DFT results

According to HSE06 hybrid DFT, Hf₄C₂SiSn in P6̄m2 has a theoretical VBM–CBM gap of 0.00 eV.
At the HSE06 hybrid DFT level, LuAuGe in P6₃mc (+1% uniaxial strain along [1-100]) shows a theoretical VBM–CBM gap of 0.00 eV.